Relaxed structures from a DFT study of Al on W's site beside a vacancy of Se in free-standing monolayer 2H-WSe2

They can include metastable forms and reference structures, such as a clean host or a free molecule. Learned potentials proposed many of the starting structures, and made any amorphous part.

A slab (AlSe71W35, charge +1, net moment 4 μB), relaxed in r2SCAN+rVV10:
107
Lattice="19.7951 0 0 -9.8975 17.143 0 0 0 19" pbc="T T F"
Se -8.097 16.119 7.746
Se 8.097 16.119 7.746
Se 3.306 1.932 7.846
Se 16.487 1.932 7.847
Se -1.661 4.811 7.812
Se 1.66 4.81 7.812
Se -6.541 13.277 7.826
Se 6.541 13.277 7.827
Se 9.897 13.315 7.835
Se -4.868 16.175 7.828
Se 4.868 16.175 7.829
Se 6.609 1.921 7.883
Se 9.897 1.916 7.893
Se 13.185 1.921 7.884
Se 4.951 4.779 7.891
Se 8.25 4.768 7.901
Se 11.545 4.768 7.901
Se 14.843 4.779 7.893
Se -3.305 7.626 7.892
Se 0 7.63 7.899
Se 3.304 7.626 7.891
Se 6.598 7.617 7.892
Se 9.897 7.615 7.896
Se 13.197 7.617 7.893
Se -4.936 10.46 7.886
Se -1.644 10.475 7.886
Se 1.644 10.475 7.886
Se 4.936 10.46 7.886
Se 8.24 10.459 7.876
Se 11.554 10.459 7.877
Se -3.276 13.321 7.881
Se 0 13.33 7.885
Se 3.275 13.321 7.881
Se -1.63 16.194 7.883
Se 1.63 16.194 7.884
Se -0.001 1.81 8.149
Al 9.897 16.743 9.266
W 6.612 0.001 9.54
W 13.183 0.001 9.541
W 4.945 2.866 9.541
W 14.849 2.866 9.542
W -1.698 3.018 9.503
W 1.696 3.017 9.502
W 0 5.688 9.538
W -6.589 11.424 9.54
W 6.589 11.424 9.54
W 9.897 11.428 9.525
W -8.176 14.218 9.473
W 8.176 14.218 9.473
W -4.943 14.286 9.523
W 4.943 14.285 9.523
W -6.494 17.138 9.472
W 6.494 17.138 9.474
W 9.897 0.01 9.558
W 8.249 2.86 9.562
W 11.545 2.861 9.563
W -3.279 5.717 9.556
W 3.279 5.717 9.555
W 6.596 5.722 9.563
W 9.897 5.718 9.567
W 13.198 5.721 9.565
W -1.657 8.578 9.557
W 1.656 8.578 9.557
W 4.951 8.568 9.56
W 8.243 8.571 9.557
W 11.551 8.571 9.557
W 14.843 8.568 9.561
W -3.292 11.421 9.553
W 0 11.428 9.557
W 3.291 11.421 9.552
W -1.64 14.288 9.551
W 1.64 14.288 9.551
Se -8.256 16.255 11.047
Se 8.256 16.254 11.048
Se 9.898 13.369 11.141
Se 3.234 1.896 11.157
Se 6.586 1.907 11.214
Se 9.897 1.909 11.231
Se 13.208 1.907 11.215
Se 16.56 1.897 11.158
Se 4.939 4.762 11.216
Se 8.245 4.764 11.231
Se 11.548 4.764 11.231
Se 14.855 4.762 11.217
Se -3.299 7.621 11.225
Se 0 7.613 11.205
Se 3.298 7.62 11.224
Se 6.599 7.623 11.231
Se 9.897 7.627 11.227
Se 13.195 7.623 11.232
Se -4.948 10.479 11.219
Se -1.648 10.479 11.226
Se 1.648 10.478 11.226
Se 4.947 10.478 11.218
Se 8.252 10.488 11.207
Se 11.543 10.488 11.207
Se -6.587 13.335 11.201
Se -3.301 13.338 11.205
Se 0 13.335 11.222
Se 3.3 13.337 11.205
Se 6.586 13.335 11.201
Se -4.933 16.188 11.198
Se -1.648 16.194 11.218
Se 1.647 16.194 11.219
Se 4.932 16.188 11.198
Se -1.624 4.773 11.254
Se 1.623 4.773 11.254

A slab (AlSe71W35, charge +1), relaxed in HSE06:
107
Lattice="19.7233 0 0 -9.8616 17.0809 0 0 0 19" pbc="T T F"
Se -8.069 16.042 7.747
Se 8.068 16.042 7.747
Se -1.658 4.842 7.794
Se 1.658 4.842 7.794
Se 9.862 13.195 7.832
Se -4.861 16.107 7.843
Se 4.861 16.108 7.844
Se 3.255 1.918 7.887
Se 6.57 1.915 7.9
Se 9.861 1.907 7.916
Se 13.153 1.915 7.901
Se 16.467 1.919 7.887
Se 8.216 4.744 7.928
Se 11.506 4.744 7.929
Se 4.933 4.757 7.905
Se 14.79 4.757 7.905
Se -3.299 7.612 7.91
Se 0 7.647 7.89
Se 3.299 7.613 7.91
Se 6.575 7.583 7.918
Se 9.862 7.572 7.922
Se 13.148 7.583 7.918
Se -4.921 10.423 7.905
Se 4.921 10.423 7.905
Se 8.207 10.397 7.906
Se 11.516 10.397 7.907
Se -1.643 10.457 7.902
Se 1.643 10.457 7.902
Se -6.544 13.226 7.871
Se 6.544 13.226 7.87
Se -3.274 13.276 7.902
Se 0 13.293 7.904
Se 3.274 13.277 7.902
Se -1.632 16.14 7.909
Se 1.632 16.14 7.909
Se -0.001 1.713 8.224
Al 9.861 16.427 9.316
W 4.91 2.863 9.548
W 14.812 2.863 9.549
W -1.573 3.078 9.458
W 1.571 3.079 9.457
W 0 5.704 9.519
W 8.227 14.139 9.495
W 11.496 14.139 9.495
W -4.929 14.238 9.543
W 4.929 14.238 9.543
W -6.495 17.042 9.483
W 6.495 17.042 9.483
W 6.564 0.005 9.556
W 9.861 0.013 9.576
W 13.158 0.005 9.556
W 8.21 2.841 9.581
W 11.512 2.841 9.582
W -3.263 5.7 9.566
W 3.263 5.7 9.565
W 6.561 5.694 9.584
W 9.861 5.687 9.591
W 13.162 5.694 9.584
W 4.935 8.541 9.58
W 8.217 8.519 9.583
W 11.506 8.519 9.583
W 14.788 8.541 9.58
W -1.65 8.564 9.562
W 1.65 8.564 9.562
W -6.56 11.363 9.564
W -3.288 11.385 9.57
W 0 11.399 9.57
W 3.287 11.385 9.57
W 6.56 11.363 9.564
W 9.862 11.355 9.552
W -1.64 14.238 9.568
W 1.64 14.238 9.568
Se 3.125 1.911 11.118
Se 16.598 1.911 11.119
Se -8.212 16.175 11.089
Se 8.212 16.174 11.089
Se 6.534 1.9 11.226
Se 9.861 1.899 11.247
Se 13.188 1.9 11.226
Se 4.903 4.737 11.228
Se 8.208 4.737 11.246
Se 11.515 4.737 11.246
Se 14.82 4.737 11.228
Se -1.593 4.78 11.248
Se 1.593 4.78 11.248
Se -3.281 7.598 11.231
Se 0 7.603 11.203
Se 3.281 7.598 11.231
Se -4.927 10.438 11.241
Se -1.643 10.449 11.235
Se 1.642 10.45 11.235
Se 4.927 10.439 11.241
Se 8.216 10.427 11.229
Se 11.507 10.427 11.229
Se -6.586 13.282 11.202
Se -3.296 13.292 11.222
Se 0 13.295 11.236
Se 3.296 13.292 11.221
Se 6.586 13.282 11.202
Se 9.861 13.261 11.196
Se -4.929 16.134 11.213
Se -1.652 16.141 11.226
Se 1.652 16.141 11.226
Se 4.929 16.134 11.213
Se 6.569 7.586 11.251
Se 9.861 7.581 11.253
Se 13.154 7.586 11.251

A slab (AlSe71W35, charge +1, net moment 2 μB), relaxed in HSE06:
107
Lattice="19.7233 0 0 -9.8616 17.0809 0 0 0 19" pbc="T T F"
Se -8.071 16.063 7.747
Se 8.072 16.064 7.748
Se -1.671 4.818 7.811
Se 1.671 4.818 7.811
Se 9.862 13.216 7.821
Se -4.855 16.105 7.833
Se 4.855 16.105 7.833
Se 3.3 1.903 7.855
Se 6.581 1.914 7.884
Se 9.861 1.905 7.892
Se 13.142 1.914 7.884
Se 16.423 1.903 7.855
Se 8.22 4.748 7.902
Se 11.503 4.748 7.902
Se 4.935 4.762 7.893
Se 14.788 4.762 7.893
Se -3.297 7.611 7.895
Se 0 7.607 7.903
Se 3.297 7.611 7.895
Se 6.575 7.589 7.897
Se 9.861 7.582 7.896
Se 13.148 7.589 7.896
Se -4.921 10.425 7.886
Se -1.64 10.441 7.892
Se 1.639 10.441 7.892
Se 4.921 10.425 7.886
Se 8.208 10.409 7.884
Se 11.515 10.409 7.884
Se -6.545 13.236 7.853
Se 6.545 13.235 7.853
Se -3.271 13.27 7.885
Se 0 13.283 7.888
Se 3.271 13.27 7.885
Se -1.628 16.134 7.888
Se 1.628 16.134 7.888
Se 0 1.777 8.335
Al 9.863 16.443 9.326
W 6.578 0.002 9.539
W 13.145 0.002 9.539
W 4.926 2.858 9.54
W 14.796 2.858 9.54
W -1.716 3.041 9.49
W 1.716 3.041 9.49
W 0 5.675 9.543
W -6.561 11.37 9.544
W 6.561 11.37 9.544
W 9.861 11.366 9.532
W -4.925 14.233 9.527
W 4.924 14.233 9.527
W 8.22 14.151 9.484
W 11.503 14.151 9.484
W -6.475 17.052 9.478
W 6.475 17.052 9.478
W 9.861 0.01 9.555
W 8.22 2.846 9.558
W 11.503 2.846 9.558
W -3.277 5.713 9.559
W 3.277 5.712 9.559
W 6.572 5.698 9.563
W 9.861 5.694 9.565
W 13.151 5.698 9.562
W 4.935 8.544 9.562
W 8.218 8.528 9.559
W 11.505 8.528 9.559
W 14.788 8.544 9.561
W -1.651 8.551 9.558
W 1.651 8.551 9.558
W -3.285 11.38 9.554
W 0 11.391 9.557
W 3.285 11.38 9.554
W -1.638 14.233 9.55
W 1.638 14.233 9.551
Se -8.199 16.176 11.088
Se 8.2 16.177 11.086
Se 3.219 1.881 11.154
Se 6.56 1.9 11.208
Se 9.861 1.899 11.225
Se 13.163 1.9 11.208
Se 16.503 1.881 11.154
Se 4.924 4.746 11.212
Se 8.216 4.743 11.224
Se 11.507 4.743 11.224
Se 14.798 4.746 11.212
Se -3.292 7.606 11.225
Se 0 7.591 11.204
Se 3.292 7.606 11.225
Se 6.576 7.592 11.228
Se 9.862 7.589 11.228
Se 13.147 7.592 11.228
Se -4.931 10.441 11.222
Se -1.643 10.444 11.223
Se 1.642 10.444 11.223
Se 4.93 10.441 11.222
Se 8.218 10.435 11.207
Se 11.505 10.435 11.207
Se -6.583 13.283 11.187
Se -3.292 13.286 11.205
Se 0 13.29 11.219
Se 3.292 13.286 11.205
Se 6.583 13.283 11.187
Se 9.862 13.27 11.179
Se -4.912 16.124 11.199
Se -1.644 16.136 11.21
Se 1.644 16.136 11.21
Se 4.912 16.124 11.2
Se -1.636 4.779 11.253
Se 1.636 4.779 11.253

A slab (AlSe71W35, charge +1, net moment 4 μB), relaxed in HSE06:
107
Lattice="19.7233 0 0 -9.8616 17.0809 0 0 0 19" pbc="T T F"
Se -1.657 4.796 7.815
Se 1.658 4.795 7.815
Se -6.514 13.226 7.83
Se 6.513 13.225 7.831
Se 9.861 13.265 7.846
Se -8.068 16.055 7.756
Se -4.85 16.113 7.832
Se 4.85 16.113 7.832
Se 8.066 16.054 7.754
Se 3.298 1.925 7.851
Se 6.587 1.912 7.887
Se 9.862 1.908 7.897
Se 13.137 1.912 7.888
Se 16.425 1.925 7.852
Se 4.934 4.762 7.894
Se 8.22 4.75 7.905
Se 11.503 4.75 7.905
Se 14.789 4.762 7.894
Se -3.292 7.599 7.896
Se 0 7.604 7.9
Se 3.292 7.599 7.896
Se 6.574 7.589 7.897
Se 9.862 7.587 7.901
Se 13.149 7.589 7.897
Se -4.918 10.421 7.891
Se -1.638 10.437 7.891
Se 1.638 10.437 7.891
Se 4.917 10.42 7.891
Se 8.21 10.42 7.882
Se 11.513 10.42 7.882
Se -3.263 13.272 7.886
Se 0 13.28 7.889
Se 3.263 13.271 7.886
Se -1.624 16.134 7.888
Se 1.624 16.134 7.888
Se -0.001 1.823 8.105
Al 9.859 16.715 9.264
W 6.587 -0.001 9.541
W 13.136 -0.001 9.541
W 4.93 2.858 9.541
W 14.793 2.858 9.541
W -1.683 3.003 9.496
W 1.682 3.003 9.495
W 0 5.669 9.535
W -6.563 11.381 9.543
W 6.563 11.38 9.543
W 9.862 11.381 9.529
W -8.14 14.161 9.477
W -4.925 14.232 9.524
W 4.924 14.232 9.525
W 8.139 14.161 9.477
W -6.468 17.074 9.473
W 6.469 17.073 9.474
W 9.862 0.009 9.558
W 8.219 2.849 9.562
W 11.503 2.849 9.562
W -3.27 5.697 9.555
W 3.27 5.697 9.555
W 6.572 5.7 9.564
W 9.862 5.697 9.568
W 13.15 5.7 9.565
W -1.65 8.547 9.558
W 1.65 8.546 9.558
W 4.933 8.535 9.562
W 8.214 8.539 9.559
W 11.509 8.539 9.559
W 14.79 8.536 9.562
W -3.28 11.38 9.554
W 0 11.386 9.558
W 3.279 11.379 9.554
W -1.634 14.236 9.552
W 1.634 14.236 9.552
Se -8.228 16.192 11.041
Se 8.226 16.19 11.045
Se 3.226 1.89 11.149
Se 16.497 1.89 11.15
Se 9.861 13.319 11.138
Se 6.563 1.899 11.211
Se 9.861 1.902 11.227
Se 13.16 1.899 11.211
Se 4.922 4.744 11.215
Se 8.216 4.746 11.227
Se 11.507 4.746 11.228
Se 14.801 4.745 11.215
Se -1.617 4.755 11.246
Se 1.617 4.754 11.246
Se -3.285 7.592 11.222
Se 0 7.583 11.202
Se 3.286 7.592 11.222
Se 6.575 7.594 11.23
Se 9.862 7.597 11.225
Se 13.148 7.594 11.23
Se -4.929 10.438 11.217
Se -1.642 10.44 11.224
Se 1.641 10.439 11.224
Se 4.928 10.438 11.217
Se 8.221 10.448 11.207
Se 11.502 10.448 11.207
Se -6.559 13.284 11.203
Se -3.288 13.288 11.203
Se 0 13.286 11.221
Se 3.288 13.288 11.203
Se 6.558 13.283 11.203
Se -4.915 16.128 11.197
Se -1.641 16.135 11.216
Se 1.641 16.135 11.216
Se 4.915 16.128 11.197

A slab (AlSe71W35, net moment 1 μB), relaxed in HSE06:
107
Lattice="19.7233 0 0 -9.8616 17.0809 0 0 0 19" pbc="T T F"
Se -8.073 16.054 7.749
Se -1.663 4.807 7.828
Se 1.663 4.807 7.828
Se 9.861 13.215 7.842
Se 8.074 16.054 7.751
Se 3.29 1.919 7.871
Se 6.578 1.914 7.904
Se 9.862 1.907 7.919
Se 13.145 1.914 7.904
Se 16.433 1.919 7.871
Se 8.218 4.748 7.929
Se 11.505 4.748 7.928
Se 4.934 4.761 7.913
Se 14.789 4.761 7.913
Se -3.295 7.607 7.912
Se 0 7.62 7.903
Se 3.294 7.607 7.912
Se 6.574 7.587 7.921
Se 9.862 7.579 7.925
Se 13.149 7.587 7.921
Se -4.921 10.424 7.908
Se -1.641 10.446 7.907
Se 1.641 10.446 7.907
Se 4.92 10.423 7.908
Se 8.208 10.407 7.908
Se 11.515 10.407 7.908
Se -6.544 13.234 7.87
Se 6.543 13.234 7.869
Se -3.273 13.274 7.902
Se 0 13.287 7.906
Se 3.272 13.274 7.902
Se -4.861 16.11 7.85
Se -1.629 16.136 7.907
Se 1.629 16.136 7.907
Se 4.861 16.11 7.85
Se 0 1.72 8.25
Al 9.863 16.464 9.325
W -1.636 3.003 9.481
W 1.636 3.003 9.481
W 0 5.692 9.539
W -4.927 14.234 9.543
W 4.927 14.234 9.543
W 8.214 14.153 9.498
W 11.508 14.154 9.498
W -6.491 17.07 9.481
W 6.491 17.069 9.481
W 6.578 0.001 9.556
W 9.861 0.007 9.575
W 13.146 0 9.556
W 8.214 2.846 9.582
W 11.509 2.846 9.582
W 4.919 2.858 9.554
W 14.804 2.858 9.554
W -3.27 5.707 9.573
W 3.27 5.707 9.573
W 6.568 5.697 9.586
W 9.862 5.691 9.591
W 13.155 5.697 9.586
W -4.931 8.54 9.582
W 4.93 8.54 9.582
W 8.216 8.528 9.584
W 11.507 8.528 9.584
W -1.648 8.553 9.569
W 1.648 8.553 9.569
W -6.56 11.372 9.564
W -3.285 11.383 9.571
W 0 11.393 9.572
W 3.284 11.383 9.571
W 6.56 11.371 9.564
W 9.861 11.366 9.553
W -1.639 14.236 9.568
W 1.639 14.236 9.568
Se -8.212 16.186 11.092
Se 8.213 16.187 11.09
Se 3.185 1.896 11.151
Se 6.548 1.897 11.227
Se 9.862 1.898 11.244
Se 13.175 1.897 11.226
Se 16.538 1.896 11.151
Se 4.912 4.74 11.231
Se 8.211 4.741 11.248
Se 11.512 4.74 11.248
Se 14.811 4.74 11.23
Se -1.608 4.759 11.242
Se 1.608 4.759 11.242
Se -3.281 7.597 11.238
Se 0 7.589 11.213
Se 3.28 7.597 11.239
Se 6.57 7.591 11.25
Se 13.153 7.591 11.25
Se -4.927 10.441 11.239
Se -1.642 10.444 11.236
Se 1.641 10.444 11.236
Se 4.927 10.441 11.239
Se 8.217 10.437 11.228
Se 11.506 10.437 11.228
Se -6.584 13.289 11.204
Se -3.295 13.291 11.22
Se 0 13.291 11.234
Se 3.294 13.291 11.221
Se 6.583 13.288 11.204
Se 9.861 13.278 11.192
Se -4.93 16.134 11.205
Se -1.648 16.137 11.229
Se 1.648 16.136 11.228
Se 4.93 16.134 11.205
Se 9.862 7.588 11.251

A slab (AlSe71W35, net moment 3 μB), relaxed in HSE06:
107
Lattice="19.7233 0 0 -9.8616 17.0809 0 0 0 19" pbc="T T F"
Se -8.058 16.066 7.737
Se 8.059 16.066 7.739
Se -1.654 4.801 7.827
Se 1.654 4.8 7.828
Se 9.861 13.228 7.822
Se -4.85 16.112 7.845
Se 4.85 16.111 7.846
Se 3.283 1.921 7.875
Se 6.581 1.911 7.902
Se 9.862 1.905 7.913
Se 13.142 1.91 7.902
Se 16.44 1.92 7.875
Se 8.218 4.747 7.919
Se 11.505 4.747 7.919
Se 4.93 4.759 7.909
Se 14.793 4.758 7.909
Se -3.293 7.603 7.907
Se 0 7.61 7.911
Se 3.292 7.603 7.907
Se 6.573 7.587 7.91
Se 9.862 7.582 7.91
Se 13.15 7.587 7.91
Se -4.92 10.426 7.897
Se -1.64 10.441 7.903
Se 1.639 10.441 7.903
Se 4.919 10.425 7.897
Se 8.207 10.413 7.892
Se 11.515 10.413 7.892
Se -6.542 13.242 7.859
Se 6.541 13.241 7.859
Se -3.269 13.272 7.896
Se 0 13.283 7.902
Se 3.268 13.272 7.896
Se -1.626 16.133 7.903
Se 1.625 16.133 7.903
Se 0 1.78 8.184
Al 9.862 16.561 9.272
W -1.67 3.019 9.512
W 1.669 3.017 9.512
W 0 5.681 9.549
W -6.561 11.376 9.55
W 9.861 11.376 9.535
W -4.922 14.235 9.535
W 4.921 14.235 9.535
W 8.22 14.167 9.479
W 11.502 14.168 9.479
W -6.478 17.056 9.485
W 6.478 17.055 9.485
W 6.585 -0.001 9.555
W 9.861 0.006 9.572
W 13.138 -0.001 9.555
W 8.217 2.847 9.576
W 11.506 2.847 9.576
W 4.925 2.855 9.555
W 14.799 2.855 9.554
W -3.268 5.704 9.567
W 3.269 5.704 9.568
W 6.569 5.697 9.576
W 9.862 5.694 9.579
W 13.154 5.697 9.576
W -4.932 8.543 9.571
W 4.932 8.542 9.572
W 8.217 8.532 9.569
W 11.506 8.532 9.568
W -1.65 8.551 9.568
W 1.649 8.55 9.568
W -3.285 11.382 9.564
W 0 11.39 9.569
W 3.284 11.381 9.564
W 6.561 11.376 9.55
W -1.638 14.233 9.564
W 1.637 14.233 9.564
Se -8.227 16.198 11.065
Se 8.228 16.198 11.064
Se 3.213 1.883 11.155
Se 6.558 1.898 11.224
Se 9.862 1.899 11.239
Se 13.166 1.898 11.224
Se 16.51 1.882 11.155
Se 4.917 4.743 11.226
Se 8.214 4.745 11.238
Se 11.509 4.744 11.238
Se 14.806 4.743 11.225
Se -3.287 7.599 11.232
Se 0 7.593 11.214
Se 3.287 7.599 11.232
Se 6.574 7.594 11.237
Se 9.862 7.594 11.236
Se 13.149 7.594 11.237
Se -4.932 10.444 11.229
Se -1.644 10.444 11.232
Se 1.643 10.444 11.232
Se 4.932 10.444 11.229
Se 8.219 10.444 11.212
Se 11.503 10.444 11.211
Se -6.591 13.296 11.187
Se -3.295 13.287 11.215
Se 0 13.287 11.231
Se 3.294 13.287 11.215
Se 6.59 13.295 11.187
Se 9.861 13.289 11.174
Se -4.918 16.124 11.208
Se -1.644 16.133 11.227
Se 1.643 16.132 11.227
Se 4.917 16.124 11.208
Se -1.618 4.77 11.263
Se 1.618 4.77 11.263

A slab (AlSe71W35, net moment 1 μB), relaxed in HSE06:
107
Lattice="19.7233 0 0 -9.8616 17.0809 0 0 0 19" pbc="T T F"
Se -1.663 4.809 7.827
Se 1.663 4.809 7.827
Se 9.862 13.218 7.842
Se -8.075 16.057 7.751
Se -4.862 16.113 7.849
Se 4.861 16.113 7.849
Se 8.074 16.057 7.751
Se 3.29 1.922 7.87
Se 6.578 1.917 7.902
Se 9.862 1.91 7.916
Se 13.145 1.916 7.902
Se 16.433 1.922 7.87
Se 4.934 4.763 7.911
Se 8.218 4.75 7.926
Se 11.505 4.75 7.926
Se 14.789 4.763 7.911
Se -3.295 7.609 7.91
Se 0 7.622 7.901
Se 3.294 7.609 7.91
Se 6.574 7.589 7.92
Se 9.862 7.582 7.923
Se 13.149 7.589 7.92
Se -4.921 10.426 7.907
Se -1.641 10.449 7.905
Se 1.641 10.449 7.905
Se 4.921 10.426 7.907
Se 8.208 10.41 7.907
Se 11.515 10.41 7.907
Se -6.544 13.237 7.869
Se 6.544 13.237 7.869
Se -3.273 13.277 7.901
Se 0 13.289 7.904
Se 3.272 13.277 7.901
Se -1.629 16.138 7.905
Se 1.629 16.138 7.904
Se 0 1.722 8.25
Al 9.861 16.465 9.328
W -1.637 3.005 9.48
W 1.636 3.005 9.48
W 0 5.694 9.537
W -4.927 14.237 9.542
W 4.927 14.237 9.542
W 8.214 14.156 9.499
W 11.509 14.156 9.499
W -6.491 17.073 9.481
W 6.491 17.072 9.481
W 6.578 0.003 9.554
W 9.862 0.01 9.573
W 13.145 0.003 9.554
W 8.215 2.848 9.58
W 11.509 2.848 9.58
W 4.919 2.861 9.552
W 14.804 2.861 9.552
W -3.27 5.71 9.571
W 3.27 5.71 9.571
W 6.568 5.699 9.583
W 9.862 5.693 9.589
W 13.155 5.699 9.584
W -4.931 8.543 9.58
W 4.93 8.543 9.58
W 8.216 8.53 9.582
W 11.507 8.53 9.582
W -1.648 8.555 9.567
W 1.648 8.555 9.567
W -6.56 11.374 9.563
W -3.285 11.386 9.569
W 0 11.395 9.57
W 3.284 11.386 9.569
W 6.56 11.374 9.563
W 9.862 11.369 9.552
W -1.639 14.238 9.566
W 1.639 14.238 9.566
Se -8.211 16.188 11.092
Se 8.211 16.188 11.092
Se 3.186 1.9 11.15
Se 6.549 1.9 11.225
Se 9.862 1.901 11.242
Se 13.175 1.9 11.225
Se 16.537 1.899 11.151
Se 4.912 4.743 11.228
Se 8.211 4.743 11.246
Se 11.512 4.743 11.246
Se 14.811 4.743 11.229
Se -1.608 4.761 11.24
Se 1.608 4.761 11.24
Se -3.28 7.599 11.237
Se 0 7.591 11.211
Se 3.28 7.599 11.237
Se 6.57 7.593 11.248
Se 9.862 7.591 11.249
Se 13.153 7.593 11.248
Se -4.927 10.443 11.238
Se -1.642 10.446 11.234
Se 1.641 10.446 11.234
Se 4.927 10.443 11.238
Se 8.216 10.439 11.227
Se 11.507 10.439 11.228
Se -6.583 13.291 11.204
Se -3.294 13.293 11.219
Se 0 13.293 11.232
Se 3.294 13.293 11.219
Se 6.583 13.29 11.204
Se 9.861 13.28 11.191
Se -4.929 16.137 11.204
Se -1.648 16.139 11.226
Se 1.648 16.139 11.227
Se 4.929 16.137 11.204

A slab (AlSe71W35, charge -1), relaxed in r2SCAN+rVV10:
107
Lattice="19.7951 0 0 -9.8975 17.143 0 0 0 19" pbc="T T F"
Se 3.33 1.932 7.84
Se 16.464 1.932 7.84
Se -1.671 4.795 7.843
Se 1.67 4.796 7.843
Se -8.111 16.128 7.755
Se 8.11 16.128 7.755
Se 6.609 1.921 7.895
Se 9.897 1.914 7.909
Se 13.185 1.921 7.896
Se 4.953 4.783 7.91
Se 8.249 4.77 7.916
Se 11.545 4.77 7.916
Se 14.841 4.783 7.91
Se -3.302 7.631 7.903
Se 0 7.624 7.908
Se 3.302 7.631 7.903
Se 6.597 7.621 7.913
Se 9.897 7.618 7.917
Se 13.197 7.621 7.913
Se -4.937 10.464 7.903
Se -1.645 10.476 7.901
Se 1.644 10.476 7.901
Se 4.936 10.464 7.903
Se 8.239 10.46 7.9
Se 11.555 10.46 7.9
Se -6.562 13.289 7.857
Se -3.282 13.321 7.894
Se 0 13.33 7.899
Se 3.281 13.321 7.894
Se 6.561 13.289 7.857
Se 9.897 13.293 7.854
Se -4.885 16.174 7.851
Se -1.634 16.192 7.894
Se 1.633 16.192 7.894
Se 4.884 16.174 7.852
Se -0.001 1.699 8.365
Al 9.897 16.501 9.351
W 3.388 0.033 9.478
W 16.407 0.033 9.479
W 4.942 2.864 9.55
W 1.714 2.96 9.494
W 18.08 2.96 9.495
W 0 5.69 9.55
W 9.897 11.421 9.55
W -8.212 14.221 9.501
W 8.211 14.221 9.502
W -4.943 14.279 9.539
W 4.943 14.279 9.539
W -3.286 17.14 9.55
W 9.897 0.003 9.568
W 8.248 2.862 9.574
W 11.547 2.862 9.574
W 14.852 2.864 9.55
W -3.281 5.735 9.572
W 3.281 5.735 9.572
W 6.599 5.724 9.579
W 9.897 5.717 9.583
W 13.195 5.724 9.579
W -4.944 8.571 9.577
W -1.655 8.577 9.569
W 1.654 8.577 9.569
W 4.944 8.571 9.577
W 8.244 8.57 9.577
W 11.55 8.57 9.577
W -6.582 11.422 9.56
W -3.291 11.424 9.567
W 0 11.429 9.568
W 3.291 11.424 9.567
W 6.582 11.422 9.56
W -1.644 14.287 9.562
W 1.643 14.287 9.562
W 3.286 17.14 9.55
Se -8.235 16.252 11.099
Se 8.235 16.252 11.099
Se 3.245 1.9 11.183
Se 6.584 1.905 11.222
Se 9.897 1.906 11.237
Se 13.21 1.905 11.222
Se 16.549 1.9 11.184
Se -1.629 4.754 11.238
Se 1.629 4.754 11.237
Se 4.937 4.762 11.224
Se 8.244 4.763 11.244
Se 11.55 4.763 11.244
Se 14.857 4.762 11.225
Se -3.293 7.624 11.243
Se 0 7.604 11.215
Se 3.293 7.624 11.243
Se 6.595 7.624 11.245
Se 9.897 7.625 11.244
Se 13.199 7.624 11.245
Se -4.944 10.481 11.235
Se -1.646 10.478 11.236
Se 1.646 10.478 11.236
Se 4.943 10.481 11.235
Se 8.247 10.486 11.226
Se 11.548 10.486 11.226
Se -6.597 13.339 11.213
Se -3.302 13.339 11.219
Se 0 13.336 11.231
Se 3.301 13.339 11.219
Se 6.596 13.339 11.213
Se 9.897 13.348 11.182
Se -4.949 16.197 11.195
Se -1.652 16.193 11.227
Se 1.651 16.193 11.228
Se 4.948 16.197 11.196

A slab (AlSe71W35, charge -1, net moment 2 μB), relaxed in r2SCAN+rVV10:
107
Lattice="19.7951 0 0 -9.8975 17.143 0 0 0 19" pbc="T T F"
Se -8.095 16.12 7.738
Se 8.093 16.118 7.739
Se -1.652 4.815 7.834
Se 1.653 4.813 7.837
Se 9.897 13.275 7.835
Se 3.282 1.94 7.882
Se 6.6 1.918 7.914
Se 9.897 1.914 7.933
Se 13.195 1.917 7.915
Se 16.514 1.939 7.882
Se 4.946 4.774 7.923
Se 8.246 4.763 7.939
Se 11.549 4.763 7.939
Se 14.849 4.774 7.922
Se -3.303 7.63 7.918
Se 3.302 7.629 7.918
Se 6.595 7.613 7.928
Se 9.897 7.607 7.932
Se 13.2 7.613 7.928
Se 0 7.652 7.908
Se 8.237 10.449 7.909
Se 11.557 10.449 7.909
Se -4.937 10.463 7.913
Se -1.647 10.485 7.913
Se 1.646 10.485 7.913
Se 4.936 10.462 7.913
Se -6.564 13.288 7.869
Se -3.281 13.324 7.908
Se -0.001 13.335 7.915
Se 3.28 13.324 7.908
Se 6.563 13.287 7.868
Se -4.874 16.173 7.854
Se -1.633 16.195 7.917
Se 1.632 16.195 7.917
Se 4.873 16.173 7.854
Se -0.001 1.73 8.147
Al 9.897 16.613 9.278
W -1.605 3.008 9.5
W 1.604 3.003 9.5
W 0 5.72 9.546
W 8.243 14.22 9.491
W 11.55 14.221 9.491
W -4.943 14.288 9.548
W 4.941 14.288 9.548
W -6.512 17.135 9.485
W 6.511 17.131 9.486
W 9.897 0.005 9.59
W 4.931 2.863 9.563
W 8.241 2.855 9.596
W 11.554 2.855 9.596
W 14.864 2.863 9.563
W -3.271 5.721 9.578
W 3.27 5.722 9.579
W 6.589 5.717 9.596
W 9.897 5.711 9.603
W 13.206 5.717 9.596
W -4.946 8.572 9.589
W -1.653 8.586 9.578
W 1.653 8.586 9.578
W 4.945 8.571 9.589
W 8.245 8.562 9.59
W 11.55 8.562 9.59
W -6.584 11.419 9.568
W -3.296 11.427 9.58
W 0 11.435 9.582
W 3.295 11.426 9.579
W 6.583 11.418 9.568
W 9.897 11.418 9.553
W -1.645 14.288 9.58
W 1.643 14.288 9.58
W -3.293 17.141 9.569
W 3.292 17.141 9.569
Se -8.268 16.268 11.069
Se 8.265 16.264 11.07
Se 3.178 1.907 11.155
Se 6.566 1.902 11.243
Se 13.229 1.902 11.243
Se 16.619 1.905 11.154
Se 4.922 4.753 11.241
Se 14.874 4.753 11.241
Se -3.289 7.619 11.247
Se 0 7.622 11.225
Se 3.289 7.619 11.248
Se -4.947 10.482 11.248
Se -1.649 10.483 11.248
Se 1.648 10.483 11.248
Se 4.946 10.481 11.248
Se 8.248 10.484 11.233
Se 11.546 10.484 11.233
Se -6.615 13.349 11.206
Se -3.309 13.34 11.233
Se -0.001 13.338 11.249
Se 3.308 13.34 11.233
Se 6.613 13.347 11.206
Se 9.897 13.344 11.188
Se -4.953 16.193 11.218
Se -1.655 16.194 11.246
Se 1.654 16.193 11.246
Se 4.951 16.192 11.219
Se 9.897 1.906 11.26
Se -1.597 4.77 11.259
Se 1.597 4.768 11.257
Se 8.238 4.759 11.262
Se 11.557 4.759 11.262
Se 6.592 7.62 11.26
Se 9.897 7.621 11.26
Se 13.203 7.62 11.26
